Si-doped wurtzite AlN with Si on 6.25% of cation sites and charge-compensating vacancies on 2.08% of cation sites, (0001) film, -2% epitaxial strain, one Al44Si3N48 SQS supercell, single-domain state / DFT-PBEsol (remark: not checked against measurements) / piezoelectric coefficient e33: 1.25 C/m² / piezoelectric coefficient e31: -0.73 C/m² / piezoelectric coefficient e15: -0.50 C/m² / piezoelectric modulus e31,f of a laterally clamped film: -1.06 C/m²
NbAs in I41md, free-standing 1.18 nm thick (001) film, 8 atomic layers, unlike faces with the top one Nb-terminated, with 8.3 Cl atoms/nm² adsorbed in an ordered layer on the top face, 300 K, current along the more conductive in-plane <100> axis / DFT-r2SCAN (remark: not checked against measurements) / ballistic electrical conductance per unit width with a rigid -0.2 eV shift of the Fermi level: 8.68 G₀/nm / ballistic electrical conductance per unit width with a rigid -0.1 eV shift of the Fermi level: 8.31 G₀/nm / ballistic electrical conductance per unit width with a rigid +0.1 eV shift of the Fermi level: 5.99 G₀/nm / ballistic electrical conductance per unit width with a rigid +0.2 eV shift of the Fermi level: 3.74 G₀/nm
amorphous HfO2 with 6.7 OH per nm², reaction C3H9OSi* + H2O → C3H10OSi + OH* at a full inhibitor layer of chlorotrimethylsilane (bound by SiMe3Cl + H* → SiC3H9* + HCl; 2.5 per nm²), 1.19 nm² cell, gas at 10 Pa / transition-state theory on HSE06-D3(BJ)//r²SCAN+rVV10 (remark: r2SCAN+rVV10 missed its lab check on layers' densities and losses; one patch of a glass that a learned potential made) / kB T² d ln k/dT for the reaction from the adsorbed state at 250 °C: 0.97 eV / log10 of the first-order rate constant for reaction of the adsorbed species, in s⁻¹, at 250 °C: 3.0 / base-10 logarithm of the reverse rate coefficient in s⁻¹ at 250 °C: 8.8 / activation energy from the local Arrhenius slope for gaseous product desorption at 250 °C: 0.64 eV / lg(k_des/s⁻¹) for gaseous product desorption, T = 250 °C: 11.0 / log10 γ (γ = reaction probability per collision) at 250 °C: -6.0
gas-phase ion-pair formation e⁻ + Pt(MeCp)Me3 → Pt(MeCp)Me2⁺ + CH3⁻ + e⁻ / B2GP-PLYP-D3(BJ)//ωB97X-D3(BJ) (remark: not checked against measurements) / thermochemical reaction threshold ΔE(0 K): 8.89 eV
β-SiC, sodium replacing silicon, neutral defect with 3 unpaired electrons, concentration 1 × 10²⁰ cm⁻³ / r²SCAN + T-matrix and Boltzmann transport (remark: this method missed its lab check; leaves out scattering by the defect's spin or reorientation; may not be converged in the phonon mesh; the change in the bonds probably reaches beyond the atoms calculated) / LTC at 300 K with a 20 nm boundary MFP: 28.4 W/m-K / LTC at 300 K with a 100 nm boundary MFP: 59.7 W/m-K / LTC at 300 K with a 1000 nm boundary MFP: 101 W/m-K
amorphous In-Ga mixed oxide with a molar In-to-Ga ratio of 1:2, In atom (bonded to 6 O; 3.80 Å from the defect) at an O vacancy (charge +2; the missing O was bonded to 1 In and 2 Ga; nearest metals Ga at 1.7 Å, Ga at 1.9 Å, In at 2.2 Å, In at 3.2 Å and Ga at 3.5 Å) / DFT-r2SCAN (remark: such values missed their lab check, which had only other elements; a learned potential made the glass; the sign means little, as η is near 1) / ¹¹⁵In nuclear quadrupole coupling constant (C_Q): -172 MHz / quadrupolar asymmetry parameter ηQ: 0.99
thermal ALD of Rh on Rh(211) from [RhCl(PF3)2]2, then SiH4, doses: 10 Pa for 2 s then 100 Pa for 10 s, with 5 s purges / a mean-field microkinetic model on r²SCAN+rVV10//rev-vdW-DF2 (worse than guessing on published processes) (remark: this model missed its lab check; every site acts as a step edge in the model; some by-products' volatility is assumed; saturation is unsure, as dense layers rebuild the surface; the slab's lower magnetic state isn't used; self-limited growth, with solid Si favoured) / net Rh atom uptake per ALD cycle at 200 °C: 0.21 atoms/nm²
SiO on Ru(0001) / r²SCAN+rVV10//rev-vdW-DF2 (remark: the same calculation in rev-vdW-DF2 missed its lab check on binding energies) / Gibbs adsorption energy within the harmonic approximation at 200 °C and 10 Pa: -2.07 eV / Gibbs adsorption energy within the harmonic approximation at 300 °C and 10 Pa: -1.82 eV / Gibbs adsorption energy within the harmonic approximation at 400 °C and 10 Pa: -1.58 eV
(111) facet of MgO, hydroxylated to 13.1 bridging OH per nm², F atom (in C2F3O2; bonded to C; accepting an H bond from O; one of 3 alike) of the adsorbed product of the step OH* + CF3COOH → O2CCF3* + H2O, at a coverage of 1.09/nm² / HSE06 ΔSCF on r²SCAN+rVV10 geometries (remark: not checked against measurements; the product may have lower forms) / F 1s binding energy shift relative to F bonded to C in gas-phase CF3COOH: -2.80 eV
Ta3N5 in No. 63, ruthenium replacing tantalum, 8f Wyckoff site, 6 N neighbours, mean distance 2.09 Å / DD-RSH-CAM (remark: a further charge may be stable) / highest stable charge state: 3 e / lower limit of the stable charge states: -2 e
2H-WS2 in No. 194, tin replacing sulfur / r²SCAN+rVV10 with HSE06 band edges (remark: such peaks were too low in GaN) / luminescence peak if a centre of charge 0 captures an electron radiatively: 0.75 eV
amorphous phase of In-Ga-Zn-O with 5:1:3 cation stoichiometry, In atom (with a share of the trapped electrons; neighbours O at 2.13, 2.23, 2.29, 2.31 and 2.50 Å; nearest metal In at 2.98 Å; 1.99 Å from the defect) at an O vacancy (charge 0; the missing O was bonded to 2 In, 1 Ga and 1 Zn; nearest metals In at 1.6 Å, In at 2.0 Å, Zn at 2.5 Å, Ga at 2.8 Å and Zn at 3.6 Å) / HSE06 on r²SCAN geometries (remark: such values missed their lab check, which had only other elements; a learned potential made the glass) / ¹¹⁵In nuclear quadrupole coupling constant (C_Q): 172 MHz / quadrupolar asymmetry parameter ηQ: 0.44
gas-phase dissociative ionization e⁻ + InH(OiPr) → InH⁺ + OiPr + 2 e⁻ / PBE0-D3(BJ)//ωB97X-D3(BJ) (remark: not checked against measurements) / thermochemical reaction threshold ΔE(0 K): 9.77 eV
the aqueous cleavage of the Si-O bond of Si(OH)3-OGe(OH)3 (a cluster model of SiGe's oxide) by HF with H3O⁺, 3 further explicit waters, etchant at 1 mol/L, its parts already together, associative path / LC-ωPBE-D3(BJ)/SMD//B3LYP-D4 (remark: this method missed its lab check) / largest free energy barrier at 25 °C measured from the reactants or any preceding minimum: 60.9 kJ mol⁻¹ / base-10 logarithm of the per-bond Eyring rate in s⁻¹ at 25 °C and a pre-associated etchant concentration of 1 mol L⁻¹: 2.1
the reaction CH3CH2CH2* → CH3CH2CH* + H* on Si-terminated HfSi(210) (axes b < c < a) / harmonic transition-state theory on rev-vdW-DF2 (remark: this method missed its lab check on barriers) / log₁₀ of the forward rate constant kf (s⁻¹) at 200 °C: 6.9 / log₁₀ of the forward rate constant kf (s⁻¹) at 300 °C: 7.9 / log₁₀ of the forward rate constant kf (s⁻¹) at 400 °C: 8.6 / log10 of the backward rate constant in site⁻¹ s⁻¹ at 300 °C and unit coverages: 3.9
second intermediate in the aqueous cleavage of the Y-O bond of Y(OH)2(H2O)-OSi(OH)3 (a cluster model of a silicate of Y) by HF2⁻, 3 further explicit waters, etchant at 1 mol/L, a path on which the metal first binds the new group; at this point: with the bond whole and a new group other than water on the metal / ωB97M-V/SMD//B3LYP-D4 / Wiberg bond index of the Y–O bond to the leaving group: 0.38 / IAO-derived charge of the yttrium center: 1.43 e / intrinsic atomic orbital (IAO) charge of the departing oxygen: -1.02 e